First-principles data

Compound	System	Theory	Remark	Quadrupole coupling C_Q of ¹¹⁵In [MHz]	Field-gradient asymmetry η
a-InGaZnO$_4$ obtained at a quenching rate of 270 K ps⁻¹	In atom (neighbours O at 2.06, 2.12, 2.15, 2.29, 2.31 and 2.45 Å; nearest metal Zn at 2.93 Å; 3.43 Å from the defect) at interstitial H (charge +1; as a hydroxyl; nearest metals Zn at 2.5 Å, Ga at 2.6 Å, In at 2.6 Å, Zn at 2.9 Å and In at 3.1 Å)	LAK on r2SCAN geometries	such values missed their lab check, which had only other elements; a learned potential made the glass	304	0.86